Fr2AgGaF6 (Fm-3m, #225), biaxial ε_∥ = -1.5%, (111) plane
functional: DFT-HSE06
remark: without LO-TO splitting
maximum zone-center phonon frequency (no LO-TO splitting): 504 cm-1

MgO2 (Pa-3, #205), biaxial ε_∥ = -3%, (001) plane
functional: SevenNet-0 (machine-learned potential)
remark: without LO-TO splitting
maximum zone-center phonon frequency (no LO-TO splitting): 735 cm-1

Li2SrO2 (P-3m1, #164)
functional: SevenNet-l3i5 (machine-learned potential)
remark: without LO-TO splitting
maximum zone-center phonon frequency (no LO-TO splitting): 526 cm-1

CaGe (Cmcm, #63), biaxial ε_∥ = -1.5%, (001) plane
functional: DFT-r2SCAN
remark: without LO-TO splitting
maximum zone-center phonon frequency (no LO-TO splitting): 233 cm-1

NaCaAt3 (P6_3/mmc, #194), pressurized to 3 GPa
functional: GAM
remark: without LO-TO splitting
maximum zone-center phonon frequency (no LO-TO splitting): 250 cm-1

AlGe2Sb (I-42d, #122), biaxial ε_∥ = +1.6%, (001) plane
functional: CHGNet 0.3.0 (machine-learned potential)
remark: doubtful: it relaxed to a cell whose proportions differ from the given one's by over 8%; without LO-TO splitting
maximum zone-center phonon frequency (no LO-TO splitting): 302 cm-1

Rb2SiP2 (Ibam, #72)
functional: r2SCAN+D3(BJ)
remark: without LO-TO splitting
maximum zone-center phonon frequency (no LO-TO splitting): 486 cm-1

Ga2AlN2P (Imm2)
functional: DFT-PBEsol
remark: without LO-TO splitting
maximum zone-center phonon frequency (no LO-TO splitting): 651 cm-1

Zr2PdSb3 (P-4m2), +1.5% biaxial strain in the (001) plane
functional: DFT-PBEsol
remark: without LO-TO splitting
maximum zone-center phonon frequency (no LO-TO splitting): 193 cm-1

Ga3Al5N8 (P3m1, #156)
functional: DFT-PBEsol
remark: without LO-TO splitting
maximum zone-center phonon frequency (no LO-TO splitting): 832 cm-1

Rb2ZnSnTe4 (I-42m, #121)
functional: PET-OMAD-S (machine-learned potential)
remark: without LO-TO splitting
maximum zone-center phonon frequency (no LO-TO splitting): 196 cm-1

Tl2HfCl2Br4 (C2/m, #12)
functional: DFT-PBEsol
remark: without LO-TO splitting
maximum zone-center phonon frequency (no LO-TO splitting): 296 cm-1

SnCGeSi5 (Pmm2)
functional: GFN1-xTB (tight binding)
remark: without LO-TO splitting
maximum zone-center phonon frequency (no LO-TO splitting): 600 cm-1

Ba4Zn2BiAsSb2 (Pm, #6)
functional: DFT-r2SCAN
remark: without LO-TO splitting
maximum zone-center phonon frequency (no LO-TO splitting): 185 cm-1

Sc2BAlN4 (P3m1)
functional: DFT-HSE06
remark: without LO-TO splitting
maximum zone-center phonon frequency (no LO-TO splitting): 1156 cm-1

RbIrS2 (R3m, #160)
functional: DFT-PBEsol
remark: without LO-TO splitting
maximum zone-center phonon frequency (no LO-TO splitting): 343 cm-1